Computed values

DFT (PBE) predicts that GeSi2N4 (Pm, no. 6) (+0.5% uniaxial strain along [010]) has a calculated smallest direct gap of 3.539 eV.